Formula & Symmetry & System & Functional & Result \\
\hline
Rb2Mo3O9(TeO3) & R3 & - & r²SCAN & energy of formation -1.99 eV/atom \\
HfSnO$_{4}$ & Pmn2$_{1}$, No. 31 & - & Boltzmann equation in the hybrid HSE06 & share of the lattice thermal conductivity that is tunnelling between modes at 300 K by the Boltzmann equation in HSE06 1.50 %; ratio of the best direction's lattice thermal conductivity to the worst's at 300 K by the Boltzmann equation in HSE06 1.96; lattice thermal conductivity in HSE06 at 300 K in the worst direction 17.3 W/(m K); mean width of the phonons, as a share of their frequency, at 300 K by the Boltzmann equation in HSE06 1.06 %; mean lattice thermal conductivity at 300 K by the Boltzmann equation in HSE06 23.41 W/(m K) \\
Cu$_{2}$SiTe$_{3}$ & Cc, No. 9 & temperature: 300 & r²SCAN & lattice thermal conductivity along c at 300 K by the Boltzmann equation in r2SCAN 6.35 W/(m K) \\
Cu$_{2}$Ga$_{2}$Se$_{3}$S & C2, No. 5 & - & strained cells' levels (r²SCAN, without spin-orbit coupling) & electrons' deformation potential 6.7 eV \\
Hf$_{2}$TiSnB$_{4}$ & P$\bar{6}$m2, No. 187 & - & r²SCAN & resistivity at 300 K of a square wire 8 nm wide in r2SCAN 29.0 μΩ cm \\
KNaMg$_{2}$H$_{2}$F$_{4}$ (210) & P4/mmm, No. 123 & - & r²SCAN+rVV10 & surface energy 0.78 J/m2 \\
Mg$_{4}$NiO$_{5}$ & R$\bar{3}$m, No. 166 & temperature: 300 & Boltzmann equation in PET-OMat, on a structure that the potential relaxed and DFT didn't & mean lattice thermal conductivity at 300 K by the Boltzmann equation in a learned potential 16.74 W/(m K); mean lattice thermal conductivity with one isotope of each element at 300 K by the Boltzmann equation in a learned potential 18.34 W/(m K); mean width of the phonons, as a share of their frequency, at 300 K by the Boltzmann equation in a learned potential 1.11 %; share of the heat-carrying phonons' scattering that is by four-phonon collisions at 300 K by the Boltzmann equation in a learned potential 9.4 %; free path beyond which half of the heat is carried at 300 K by the Boltzmann equation in a learned potential 18.1 nm \\
Ba6O5 & P4/mmm & spin-orbit: if heavy & r²SCAN & logarithmic mean energy of the phonons that couple in r2SCAN, with any correction for spin-orbit coupling 10.7 meV; London penetration depth without defects 106 nm; coherence length without defects in r2SCAN, with any correction for spin-orbit coupling 1104 nm; product of λ and the phonons' mean square energy in r2SCAN, with any correction for spin-orbit coupling 116 meV² \\